Simulation summary

Q: What does r²SCAN+rVV10 give for MnAs4S7 in C2/m?
A: The incompressibility is 36 GPa.

Q: What does r2SCAN give for Sc₃Ni₆Si₂ in Im3̄m?
A: The incompressibility is 149 GPa.

Q: What does r2SCAN give for Y₆Mg₅In in Cmmm?
A: The incompressibility is 47 GPa.

Q: What does r2SCAN give for Tm3Pd4Ge4 in Immm?
A: The incompressibility is 128 GPa.

Q: What does r²SCAN+rVV10 give for Y₃Au₃Bi₄ in I4̄3d?
A: The incompressibility is 81 GPa.

Task: estimate the r²SCAN+rVV10 result for BaP in Pbca.
Answer: incompressibility 39 GPa

Q: What does r2SCAN give for TiNb₂Ga₄ in I4/mmm?
A: The incompressibility is 139 GPa.

Q: What does r²SCAN+U give for MgNiO₃ in Pnma?
A: The incompressibility is 204 GPa.

Task: estimate the r2SCAN result for Mg₆Pd₅Sn in Immm.
Answer: incompressibility 92 GPa

Q: What does r2SCAN give for Sc₈C₃O₄N in R3̄m?
A: The incompressibility is 181 GPa.

Q: What does r2SCAN give for pyrite IrO₂?
A: The incompressibility is 322 GPa.

Q: What does r2SCAN give for ScGaO₃ in C2/c?
A: The incompressibility is 167 GPa.

Q: What does r²SCAN+U give for MnAl₂WO₈ in Cmmm?
A: The incompressibility is 226 GPa.

Task: estimate the r2SCAN result for V₂Co₉Ga in P4/mmm.
Answer: incompressibility 206 GPa

Task: estimate the r²SCAN+rVV10 result for Sr3MgO in Pm-3m.
Answer: incompressibility 35 GPa

Task: estimate the r²SCAN+rVV10 result for C11H12ClN3O in P-1.
Answer: incompressibility 15 GPa

Task: estimate the r²SCAN+rVV10 result for CsLaTe₄ in P4/nbm.
Answer: incompressibility 28 GPa

Task: estimate the r2SCAN result for BiCuO₃ in Pnma.
Answer: incompressibility 44 GPa

Q: What does r2SCAN give for Ni₅GeB in P4/mmm?
A: The incompressibility is 227 GPa.

Q: What does r2SCAN give for CaMnRhGe₂ in I4̄m2?
A: The incompressibility is 95 GPa.

Q: What does r2SCAN give for Zr₂CuAs₄ in P4̄m2?
A: The incompressibility is 114 GPa.

Q: What does r2SCAN give for CaNi2Sb in R-3m?
A: The incompressibility is 74 GPa.

Q: What does r2SCAN give for Sc₄PtAu₃ in Pmm2?
A: The incompressibility is 112 GPa.

Task: estimate the r2SCAN result for Hf₃Ti₇Ga₃Sb₃ in P6̄2m.
Answer: incompressibility 125 GPa

Q: What does r2SCAN give for Ca₂Ni₄Ge₃Sb in P4̄m2?
A: The incompressibility is 102 GPa.

Q: What does r2SCAN give for Cu₂MgTiS₄ in I4̄2m?
A: The incompressibility is 78 GPa.

Task: estimate the r2SCAN result for Sr₃Zn₄Ga₄ in Immm.
Answer: incompressibility 50 GPa

Task: estimate the r2SCAN result for Zr₃NiRh₂Al₃ in P6̄2m.
Answer: incompressibility 156 GPa

Q: What does r2SCAN give for Cs₂AlF₅ in Pmn2₁?
A: The incompressibility is 25 GPa.

Task: estimate the r2SCAN result for Nb3Si in I-4.
Answer: incompressibility 186 GPa

Q: What does r2SCAN give for HfPtAl in P-62c?
A: The incompressibility is 175 GPa.

Q: What does r2SCAN give for ScHf₃Fe₄ in R3̄m?
A: The incompressibility is 171 GPa.